DFT results

| Crystal | Space group | Functional | Average fractional linewidth Γ/ω at T = 300 K from the phonon BTE with PBEsol force constants [%] | Smallest eigenvalue of the κ_lat tensor at T = 300 K (PBEsol) [W m-1 K-1] | Anisotropy factor of κ_lat at T = 300 K (maximum/minimum, PBEsol functional) | Largest principal value of the PBEsol BTE lattice thermal conductivity tensor at 300 K [W m-1 K-1] | Λ_50 (PBEsol phonon BTE, 300 K) [nm] | Directionally averaged isotopically pure lattice thermal conductivity κ_lat at 300 K from the Boltzmann transport equation with the PBEsol functional [W m-1 K-1] |
|---|---|---|---|---|---|---|---|---|
| CaCl2-type platinum(IV) oxide | - | PBEsol | 0.3 | 92.95 | 2.2 | 208.93 | 165.6 | 141.64 |
| SrZnPF | P4/nmm | PBEsol | 2.1 | 4.30 | 1.5 | 6.52 | 29.6 | 5.86 |